Computed values

According to r2SCAN meta-GGA, IrSbTe [P2<sub>1</sub>3] (remark: without LO-TO splitting) has a highest-frequency Γ mode without LO–TO splitting of 207 cm-1.